formula & case & theory & remark & log10(rate/s⁻¹) of O-O bond migration to a new O pair, lowest barrier, q = 0, T = 100 °C & log10(rate/s⁻¹) of O-O bond migration to a new O pair, lowest barrier, q = 0, T = 250 °C & log10(rate/s⁻¹) of O-O bond migration to a new O pair, lowest barrier, q = 0, T = 400 °C \\
\hline
interstitial oxygen in amorphous indium zinc oxide (In:Zn = 1:3) & mean over sites & r2SCAN + transition-state theory & a learned potential made the glass; not checked against measurements; it may sooner change its charge at most sites; a lower hop is often missed & -0.2 & 3.6 & 5.8 \\